{"compound": "TaPt", "space_group": "P4/nmm", "system": "Pt-site Pd (Pd_Pt), 1-in-16 replacement", "method": "HSE12s", "electronic DOS in a window of about ±0.4 eV centered on the Fermi energy [states/eV per atom]": 0.364}
{"compound": "L12 TiPt3", "space_group": "Pm-3m", "system": "Ag substituting for Ti, 1 in 8", "method": "DFT-r2SCAN", "remark": "doubtful", "electronic DOS in a window of about ±0.4 eV centered on the Fermi energy [states/eV per atom]": 0.430}
{"compound": "Mg5Zn3", "space_group": "P63/mcm", "method": "DFT-HSE06", "electronic DOS in a window of about ±0.4 eV centered on the Fermi energy [states/eV per atom]": 0.308}
{"compound": "In7As2Sb5", "space_group": "C2/m", "method": "DFT-HSE06", "electronic DOS in a window of about ±0.4 eV centered on the Fermi energy [states/eV per atom]": 0.440}
{"compound": "Ni4Ag3In3", "space_group": "P-3m1", "system": "Pb substituting for In (11-fold site), 1 in 9", "method": "SCAN+rVV10", "electronic DOS in a window of about ±0.4 eV centered on the Fermi energy [states/eV per atom]": 0.564}
{"compound": "Sr2InSn", "space_group": "P2_1/m", "system": "Sr-site La (La_Sr) (next to 4 In and 3 Sn), 1-in-16 replacement", "method": "DFT-r2SCAN", "electronic DOS in a window of about ±0.4 eV centered on the Fermi energy [states/eV per atom]": 0.474}
{"compound": "Ti5Ru4Zn", "space_group": "P4/mmm", "system": "neutral Ru vacancy (V_Ru) (site 2 of 2), cell size N_atoms = 40", "method": "HISS", "electronic DOS in a window of about ±0.4 eV centered on the Fermi energy [states/eV per atom]": 0.284}
{"compound": "Ta2NbMoS8", "space_group": "Pmm2", "method": "DFT-r2SCAN", "electronic DOS in a window of about ±0.4 eV centered on the Fermi energy [states/eV per atom]": 0.514}
{"compound": "gamma-TiAl", "space_group": "P4/mmm", "system": "Rh substituting for Ti, 25% Rh", "method": "SCAN+rVV10", "electronic DOS in a window of about ±0.4 eV centered on the Fermi energy [states/eV per atom]": 0.722}
{"compound": "FePt2Ni5", "space_group": "Cmmm", "method": "rev-vdW-DF2", "electronic DOS in a window of about ±0.4 eV centered on the Fermi energy [states/eV per atom]": 1.309, "DOS spin polarization near E_F [%]": -35.79, "maximum spin magnetic moment on a single atom [μ_B]": 2.828}
{"compound": "Cu2TiTe3", "system": "isolated sheet", "method": "r2SCAN+SOC", "electronic DOS in a window of about ±0.4 eV centered on the Fermi energy [states/eV per atom]": 0.256}
{"compound": "Ca2ZrPd9", "space_group": "P4/mmm", "system": "Pd-site Pt (Pt_Pd) (site 3 of 4), 1-in-18 replacement", "method": "HSE12s", "electronic DOS in a window of about ±0.4 eV centered on the Fermi energy [states/eV per atom]": 0.313}
{"compound": "Hf2TiNi", "space_group": "P4/mmm", "method": "DFT-PBEsol", "electronic DOS in a window of about ±0.4 eV centered on the Fermi energy [states/eV per atom]": 1.051}
{"compound": "Ti4Co7Ge6", "space_group": "Im-3m", "method": "vdW-DF3-opt2", "electronic DOS in a window of about ±0.4 eV centered on the Fermi energy [states/eV per atom]": 0.777}
{"compound": "Sc4Ru3Pd", "space_group": "P4/mmm", "system": "neutral Ru vacancy (V_Ru) (site 1 of 3), cell size N_atoms = 32", "method": "HISS", "electronic DOS in a window of about ±0.4 eV centered on the Fermi energy [states/eV per atom]": 0.410}
{"compound": "Ti4In2CO", "space_group": "P-3m1", "method": "AM05", "electronic DOS in a window of about ±0.4 eV centered on the Fermi energy [states/eV per atom]": 0.561}
{"compound": "Ca3Mg2Ga4", "space_group": "C2/m", "system": "neutral H in an interstitial position (H_i), cell size N_atoms = 27", "method": "DFT-r2SCAN", "electronic DOS in a window of about ±0.4 eV centered on the Fermi energy [states/eV per atom]": 0.419}
{"compound": "Fr2ZnF5", "space_group": "P4/mmm", "method": "DFT-r2SCAN", "electronic DOS in a window of about ±0.4 eV centered on the Fermi energy [states/eV per atom]": 0.591}
{"compound": "Ni7Li5", "space_group": "Pmm2", "method": "DFT-r2SCAN", "electronic DOS in a window of about ±0.4 eV centered on the Fermi energy [states/eV per atom]": 0.781, "DOS spin polarization near E_F [%]": -55.49, "maximum spin magnetic moment on a single atom [μ_B]": 0.599}
{"compound": "Sr5Au4Ge", "space_group": "P4/mmm", "system": "Sr-site La (La_Sr) (site 3 of 3), 1-in-20 replacement", "method": "DFT-PBEsol", "electronic DOS in a window of about ±0.4 eV centered on the Fermi energy [states/eV per atom]": 0.561}
{"compound": "YB4", "space_group": "P4/mbm", "system": "Sr substituting for Y, 1 in 8", "method": "DFT-HSE06", "electronic DOS in a window of about ±0.4 eV centered on the Fermi energy [states/eV per atom]": 0.104}
{"compound": "A15 V3Ir", "method": "optB86b-vdW", "electronic DOS in a window of about ±0.4 eV centered on the Fermi energy [states/eV per atom]": 0.857}
{"compound": "PtNi6Ge", "space_group": "P-6m2", "system": "neutral H interstitial, 24-atom cell", "method": "DFT-PBEsol", "electronic DOS in a window of about ±0.4 eV centered on the Fermi energy [states/eV per atom]": 1.402, "DOS spin polarization near E_F [%]": -15.21, "maximum spin magnetic moment on a single atom [μ_B]": 0.261}
{"compound": "Ag4AlGa", "space_group": "P321", "method": "WC", "electronic DOS in a window of about ±0.4 eV centered on the Fermi energy [states/eV per atom]": 0.287}
{"compound": "In3Ga3N3PAs2", "space_group": "P1", "method": "DFT-r2SCAN", "electronic DOS in a window of about ±0.4 eV centered on the Fermi energy [states/eV per atom]": 0.141, "excess enthalpy over a mechanical mixture of P31m In6N3PAs2 and P31m Ga6N3PAs2 [meV per atom]": 62.64}
{"compound": "Cr2Ir", "space_group": "Fd-3m", "system": "Cr-site Sb (Sb_Cr), 1-in-16 replacement", "method": "MS-B86bl", "electronic DOS in a window of about ±0.4 eV centered on the Fermi energy [states/eV per atom]": 0.803}
{"compound": "In6N2P3Sb", "space_group": "Pm", "method": "DFT-HSE06", "electronic DOS in a window of about ±0.4 eV centered on the Fermi energy [states/eV per atom]": 0.064}
{"compound": "V12RuGe3", "space_group": "Pmmm", "system": "neutral V-on-Ge antisite (site 1 of 2), 32-atom cell", "method": "v2-sregTM", "electronic DOS in a window of about ±0.4 eV centered on the Fermi energy [states/eV per atom]": 0.950}
{"compound": "VCo6Ge", "space_group": "P4/mmm", "system": "Ge-site In (In_Ge), 1-in-4 replacement", "method": "DFT-PBEsol", "electronic DOS in a window of about ±0.4 eV centered on the Fermi energy [states/eV per atom]": 1.299, "DOS spin polarization near E_F [%]": -41.00, "total spin moment m_s of the cell [μ_B]": 19.34, "maximum spin magnetic moment on a single atom [μ_B]": 1.501}
{"compound": "Mg2Pt3Ga2", "space_group": "R-3m", "system": "Ga-site In (In_Ga), 1-in-14 replacement", "method": "DFT-r2SCAN", "electronic DOS in a window of about ±0.4 eV centered on the Fermi energy [states/eV per atom]": 0.226}
{"compound": "Mg2Sc2Ag3Zn", "space_group": "P-4m2", "system": "neutral Ag-on-Sc antisite, 32-atom cell", "method": "DFT-HSE06", "electronic DOS in a window of about ±0.4 eV centered on the Fermi energy [states/eV per atom]": 0.433}
{"compound": "Nb2GaC MAX phase", "system": "C-site Si (Si_C), 1-in-8 replacement", "method": "DFT (LDA)", "electronic DOS in a window of about ±0.4 eV centered on the Fermi energy [states/eV per atom]": 0.453}